Calculated properties

Crystal  Symmetry  Case  Method  Remark  Result
Ni5SiSe2  -  neutral Ni-on-Se antisite in a sheet, 32-atom cell  r²SCAN+rVV10  doubtful  E_vac − E_F 4.40 eV
BaZnSe2  P42/m  -  PBEsol  -  volume per atom 34.1 Å³ per atom
rhombohedral KBiSSe  R3m, #160  -  LDA  doubtful: it includes the strain energy of another functional's geometry  ΔH_f -0.85 eV per atom
trigonal Cd4Zn2S3Te3  P3m1, #156  Hg_Cd defect (site 2 of 4), 1 in every 12 substituted  mBJ  -  computed largest energy gap near the Fermi level 1.145 eV; computed occupied-unoccupied gap 1.145 eV
monoclinic MgBrAt  C2/m, #12  -  PET-MAD-S 1.6+D3(BJ) (machine-learned potential)  -  lowest Γ-point phonon frequency excluding acoustic modes (imaginary reported as negative) 44.69 cm^-1
rhombohedral Ca2Mg3Pd  R-3m, #166  Zn_Mg defect, 16.7% Zn-doped  MS-B86bl  -  mean density of states in a window of roughly ±0.4 eV centred on E_F 0.589 states/eV per atom
trigonal CdGeTeO6(11-20) slab  P312, #149  10.1 Å slab  mBEEF  -  computed band gap 1.22 eV
InTe  I4/mcm  Y substituting for In (4-fold site), 1 in 16  TM  doubtful: it includes the strain energy of another functional's geometry  ΔE_sub -2.06 eV
Ru3PtAl4  R-3m  (11-20) surface, 10.5 Å film  mBEEF  -  E_vac − E_F 4.86 eV
tetragonal Zr3Au(1 1 0) slab  P4/mmm, #123  4.5 Å slab  PBEsol  -  specific surface energy 1.69 J/m²
rhombohedral CuGePSe  R3m, #160  -  OFR2  doubtful: it includes the strain energy of another functional's geometry  ΔH_f -0.17 eV per atom
HgGePAs  Cc  -  PBEsol  -  ΔH_f 0.01 eV per atom
trigonal NaBa3Ta2O9  P-3m1, #164  -  SCAN  -  mean density of states in a window of roughly ±0.4 eV centred on E_F 0.645 states/eV per atom
tetragonal Ta3VW4(1 1 0) slab  P4/mmm, #123  11.2 Å slab  PBEsol  -  E_vac − E_F 4.83 eV
tetragonal CuInSn(1 0 0) slab  P4/nmm, #129  11.2 Å slab  N12  -  specific surface energy 0.63 J/m²
Ir2Pt  -  (010)-oriented film, t ≈ 12 Å, outermost Ir atoms replaced with Rh  vdW-DF-cx  -  mean density of states in a window of roughly ±0.2 eV centred on E_F 1.192 states/eV per atom
orthorhombic MnCuFe3Al3  Imm2, #44  -  PBEsol  -  mean density of states in a window of roughly ±0.4 eV centred on E_F 0.941 states/eV per atom; spin polarization P close to the Fermi level -11.12 %; max. atomic spin moment m_s 2.388 μB; energy relative to the composition-weighted average of Mn2Fe3Al3 and Cu2Fe3Al3 in their Immm forms 52.51 meV atom⁻¹
hexagonal Mn2ZnC(10-10) slab  P63/mmc, #194  12.2 Å slab  HSE06  -  mean density of states in a window of roughly ±0.2 eV centred on E_F 0.275 states/eV per atom; spin polarization P close to the Fermi level -25.66 %; max. atomic spin moment m_s 3.676 μB
monoclinic Ti6Si2CN2  C2, #5  -  PBEsol  -  ΔH_f -0.89 eV per atom
orthorhombic K5H4F(1 0 0) slab  Immm, #71  5.9 Å slab  r²SCAN+rVV10  -  ionization potential (IP) 3.64 eV
orthorhombic NiCu2Ru6  Immm, #71  -  r2SCAN  -  volume per atom 12.9 Å³ per atom
orthorhombic Ti8Si4CdSb11  Imm2, #44  -  PBEsol  -  mean density of states in a window of roughly ±0.4 eV centred on E_F 0.468 states/eV per atom
monoclinic MnAlTe4  P2/m, #10  nanosheet, 1L  r²SCAN+rVV10  -  net spin moment 0.46 μ_B/atom
In2HfSe3  P21/m  neutral Hf vacancy, 48-atom cell  HSE06  -  computed largest energy gap near the Fermi level 0.643 eV
orthorhombic Mg5Rh6Cu(0 0 1) slab  Immm, #71  6.5 Å slab  r²SCAN+SOC  -  mean density of states in a window of roughly ±0.2 eV centred on E_F 1.172 states/eV per atom
tetragonal CdHg3Te4  P-4m2, #115  Zn_Hg defect (site 2 of 2), 1 in every 12 substituted  r2SCAN  -  a 4.629 Å; c-axis length 13.05 Å; average of the 4 shortest interatomic distances from the doping site 2.679 Å; relative variation of the volume per atom -1.396 %
Au5Sn4  I4/m  (110) surface, 14.4 Å film  PBEsol  -  E_vac − E_F 4.38 eV
orthorhombic Mg2Cd3S3Se2(1 0 0) slab  Imm2, #44  6.2 Å slab  r²SCAN+SOC  doubtful: it includes the strain energy of another functional's geometry  specific surface energy 0.53 J/m²
tetragonal Sr3AlO4F  I4/mcm, #140  K_Sr defect (10-fold site), 1 in every 12 substituted  WC  doubtful: it includes the strain energy of another functional's geometry  ΔE_sub 3.99 eV
tetragonal In4B4P2SbAs5  I-42m, #121  -  r2SCAN  -  energy relative to the composition-weighted average of In2B2PSb3 and In2B2PAs3 in their P-4m2 forms -6.709 meV atom⁻¹
YGa6Al  P4/mmm  neutral Al vacancy, 64-atom cell  PBEsol  -  mean density of states in a window of roughly ±0.4 eV centred on E_F 0.401 states/eV per atom
orthorhombic LiSb3O4Cl2(1 1 0) slab  Amm2, #38  5.6 Å slab  r2SCAN  doubtful: the cell's symmetry or starting geometry may have kept it from a lower structure  computed band gap 2.53 eV